Calculated properties

Task: estimate the DFT-r2SCAN result for VCuO₃ (R3c).
Answer: E_form -1.85 eV/atom

Task: estimate the r2SCAN+rVV10 result for AcTlTe₂ (Fm3̄m).
Answer: average volume per atom 33.2 Å³ per atom

Task: estimate the DFT-r2SCAN result for CrZn₂N₃ (Cmc2₁).
Answer: mass density 5.51 g/cm3, decomposition energy (negative if stable) 42 meV/atom, atomization energy per atom 3.76 eV/atom and DOS at the Fermi level 0.16 per eV per atom

Q: What does DFT-r2SCAN give for InAgS₂ (Pnma)?
A: The mass density is 5.64 g/cm3, the decomposition energy (negative if stable) is 42 meV/atom and the atomization energy per atom is 3.33 eV/atom.
In the lab, InAgS2 (chalcopyrite, I-42d) shows a density of 4.97 g/cm³.

Q: What does r2SCAN+rVV10 give for ScPdTe₃ (P3) (spin-unpolarized)?
A: The average volume per atom is 26.6 Å³ per atom.

Q: What does DFT-PBEsol give for Ti6Mn9Ga2Si (P6322)?
A: The average volume per atom is 12.6 Å³ per atom.

Task: estimate the DFT-r2SCAN result for ordered Ba₀.₅Ca₀.₅GeO₃ (P1̄) (spin-unpolarized).
Answer: E_form -2.47 eV/atom

Task: estimate the DFT-r2SCAN result for trirutile-type TiLi₂F₆.
Answer: compression modulus 57 GPa

Q: What does r2SCAN+rVV10 give for LaCI (C2/m)?
A: The net magnetization is 0.00 μB per atom.

Task: estimate the DFT-r2SCAN result for BaTh2O2N2 (R-3m).
Answer: average volume per atom 17.8 Å³ per atom

Q: What does PBEsol+DMFT at 600 K, paramagnetic give for ScTi5N6 (C2/m)?
A: The ratio of the DMFT effective mass to the band mass is 1.19, the Sommerfeld constant per formula unit calculated within DMFT is 12.4 mJ/(mol K²), the DMFT instantaneous local magnetic moment is 1.43 Bohr magnetons, the long-lived local magnetic moment (DMFT) is 0.09 Bohr magnetons and the energy gap from paramagnetic DMFT is 0.0 eV.

Q: What does r2SCAN+rVV10 give for Cu2SeO6 (P-1)?
A: The E_form is -0.65 eV/atom.